Simulation summary

Within DFT-r2SCAN, Al<sub>4</sub>Pd<sub>2</sub>ScSr (Amm2) is found to have an imaginary part of the dielectric constant due to interband transitions at 3 eV of 11 and an imaginary part of the dielectric constant due to interband transitions at 5 eV of 6.3.

Within DFT-r2SCAN, Bi<sub>2</sub>Ni<sub>2</sub>Pr (P4/nmm) is found to have a product of resistivity and electron mean free path along the least favourable axis of 30.4 ×10⁻¹⁶ Ω m².

La5Al2Bi (I4/mcm) was studied in DFT-r2SCAN, where its EFG tensor eigenvalue V<sub>zz</sub> for Al equals 0.73 ×10²¹ V/m², its η of the EFG at Al equals 0.65, its absolute value of the nuclear quadrupole coupling constant of aluminum equals 2.60 MHz, its highest ν<sub>NQR</sub>(Al) equals 0.727 MHz, its EFG tensor eigenvalue V<sub>zz</sub> for Bi equals -0.72 ×10²¹ V/m² and its η of the EFG at Bi equals 0.00.

Within r2SCAN+rVV10, SSeSr<sub>4</sub>Te<sub>2</sub> (P2/m) is found to have a density-of-states mass of conduction electrons of 0.82 m_0, an effective density of states at the conduction band edge at 300 K of 1.9e+19 per cm³, a ΔE to next CB of 0.01 eV, a hole effective mass m<sub>h</sub>* of 0.73 m_0, a valence band DOS mass of 1.0 m_0 and a hole effective density of states (Nv) at 300 K of 2.6e+19 per cm³.

Within DFT-r2SCAN, Zr5PdZn4 (P4/mmm) is found to have an EFG tensor eigenvalue V<sub>zz</sub> for Pd of -6.96 ×10²¹ V/m², a η of the EFG at Pd of 0.00, an absolute value of the nuclear quadrupole coupling constant of palladium of 111 MHz and a highest ν<sub>NQR</sub>(Pd) of 33.3 MHz.

Within DFT-r2SCAN, Pt<sub>2</sub>RhTi<sub>3</sub> (P4/mmm) is found to have a slope of ln(magnetic moment) vs. ln(volume) of 0.87 and a bulk modulus (K) of 206 GPa.

D019 Ni<sub>3</sub>Sn was studied in DFT-r2SCAN, where its shear modulus μ equals 74.2 GPa, its Young's modulus equals 197 GPa, its Poisson's coefficient ν equals 0.32, its density equals 9.77 g/cm^3, its bulk modulus (K) equals 187 GPa and its universal anisotropy index A^U equals 0.28.

Within r2SCAN+rVV10, Br<sub>2</sub>PdSe<sub>6</sub> (P-1) is found to have a linear pressure coefficient of E<sub>g</sub> of -129 meV/GPa, a calculated bandgap volume deformation potential α<sub>V</sub> of 2.29 eV, a calculated hydrostatic deformation potential of the lowest direct gap (dE/d ln V) of 2.29 eV and a bulk modulus (K) of 17.7 GPa.

Ge<sub>2</sub>V (Fddd) was studied in DFT-r2SCAN, where its shear modulus μ equals 64.2 GPa, its Young's modulus equals 165 GPa, its Poisson's coefficient ν equals 0.29, its density equals 6.91 g/cm^3, its bulk modulus (K) equals 129 GPa and its universal anisotropy index A^U equals 0.25.

Within DFT-r2SCAN, Ba<sub>3</sub>O<sub>6</sub>Os (P-1) is found to have an absolute local spin moment on Os including SOC of 0.82 μ_B.

HoI<sub>6</sub>InTl<sub>2</sub> (R3) was studied in r2SCAN+rVV10 shifted to the HSE06 gap, where its n<sub>∞</sub> equals 2.21, its optical permittivity ε<sub>opt</sub> equals 4.90, its index of refraction at 589 nm equals 2.36, its birefringence in the long-wavelength limit equals 0.074, its Δn(589 nm) equals 0.093 and its Abbe's number equals 10.

Within r2SCAN+rVV10 shifted to the HSE06 gap, C13H18F3NO4 (P21) is found to have a direct absorption edge (α = 1 μm⁻¹) of 5.39 eV, a calculated absorption threshold measured from the band-gap energy of 0.02 eV, a direct absorption edge (α = 10 μm⁻¹) of 5.51 eV, a direct absorption coefficient at 589 nm of 0.00 per μm and a maximum theoretical PV efficiency for a 0.5-micrometer-thick absorber (direct absorption only) of 0.0 %.